Calculated properties

| Crystal | Space group | Functional | Result |
|---|---|---|---|
| monoclinic Cr₃Te₄ | - | HSE06 | theoretical band gap in one spin channel 1.09 eV |
| Mn2Pd8S | P4/mmm | r2SCAN | normalized volume derivative of the magnetic moment, (V/M)(dM/dV) 0.17; bulk modulus under hydrostatic loading 159 GPa |
| NaAc2WO6 | R-3 | r2SCAN+U shifted to the HSE06 gap | refractive index at 589 nm (E ⊥ c) 2.00; refractive index for 589 nm light polarised parallel to the c-axis 1.94 |
| Hf4CO | I41md | r2SCAN | volume per atom 16 Å³ per atom |
| MgAg2 | I4/mmm | r2SCAN | occupation n_4d per Ag atom 9.9; band center ε_4d − EF of occupied Ag states -5.09 eV |
| Cu₅Sc | P6/mmm, no. 191 | r2SCAN | dip position in the reflection spectrum 470 nm; dip reflectance 50 % |
| Sn₂InY₂ | P4/mbm, no. 127 | r2SCAN | volume per atom 27 Å³ per atom |
| chromium germanium carbide MAX phase | - | r2SCAN | absorption cross section per particle volume (C_abs/V) for a small sphere immersed in water, 400 to 700 nm 12 μm²/μm³; absorption cross section per particle volume (C_abs/V) for a small sphere immersed in water, 700 to 1350 nm 4.6 μm²/μm³ |
| CoCuAc₂O₆ | C2/m, no. 12 | r2SCAN+U shifted to the HSE06 gap | refractive index at 589 nm normal to the ab plane 4.16; index of refraction along b at a wavelength of 589 nm 4.28; refractive index at 589 nm for light polarized along a 5.80 |
| MoW₂Se₄S₂ | P3m1, no. 156 | HSE06 | theoretical band gap 1.1 eV |
| PtHoAs | P6₃/mmc, no. 194 | r2SCAN | volume per atom 20 Å³ per atom |
| AlZnNi₆ | P4/mmm, no. 123 | r2SCAN | bulk modulus 198 GPa |